RPBE on rescaled r2SCAN geometries predicts that the substitutional-interstitial Zn-N pair (Zn on the Cu site) in copper in Fm-3m, No. 225 (supercell with 108 lattice sites) (remark: not checked against measurements) has an Eb of the most stable configuration found (Eb > 0 for attraction) of 0.010 eV.